According to r2SCAN, ruthenium tetraphosphide (C2/c) has an E_form of -0.48 eV per atom.